Cu2HgSiTe3Se (space group Cm, No. 8); r2SCAN+rVV10; shortest Si–Se distance 2.32 Å; shortest Cu–Se distance 2.41 Å; shortest Si–Te distance 2.54 Å; shortest Hg–Se distance 2.77 Å
MgNiGeO4 (space group Imma), at 300 K; r2SCAN+U; upper cut-off frequency enclosing 50% of the integrated spectral thermal conductivity κ(ω) for 100 nm grains 130 cm^-1; upper cut-off frequency enclosing 90% of the integrated spectral thermal conductivity κ(ω) for 100 nm grains 300 cm^-1
TlErP2Se6 (space group P21, No. 4), absolute temperature 300 K; r2SCAN+rVV10; percentage ratio of third-order to harmonic forces under classical thermal sampling 17; four-phonon share of heat-carrying phonon scattering in per cent 11; percentage of lattice thermal conductivity from wave-like tunnelling 14
La2TiVO6 (space group P21/c, No. 14), absolute temperature 600 K; r2SCAN+U; grain-interior phonon thermal conductivity parallel to a at 100 nm grain size 2.1 W/mK; lattice contribution to the thermal conductivity along b within one grain of size 100 nm 1.8 W/mK; lattice thermal conductivity along the c axis within a single 100 nm grain 2.1 W/mK